First-principles data

fcc Cu symmetric tilt Σ5 (210)/[001] GB with Hf solute, replacing the least crowded copper atom, one solute atom for every 0.86 nm² by r2SCAN (remark: this method missed its lab check) -> segregation energy relative to a substitutional site in bulk Cu (negative = favorable segregation) -0.86 eV